r2SCAN predicts that Li₂ZnGeS₄ (space group #7) has a Raman shift of the strongest line of 367 cm⁻¹, a % of total integrated Raman intensity in the dominant peak of 18, an absolute Raman scattering efficiency of the strongest line of 230 ×10⁻⁹ per cm per sr, a total Raman scattering efficiency S of 1200 ×10⁻⁹ per cm per sr and an orientationally averaged clamped-ion permittivity of 4.58.

r2SCAN gives Ca3Ni7Zn2 (space group R-3m) an ω_p of 2.7 eV, a ⟨v_F²⟩^(1/2) of 0.24 ×10⁶ m/s, a logarithmic average phonon frequency ω_log of 18 meV, a root-mean-square phonon energy ħω_2 weighted by electron–phonon coupling of 20 meV, a λ⟨ω²⟩ of 86 meV² and a phonon energy ħω where cumulative λ(ω) reaches λ/2 of 18 meV.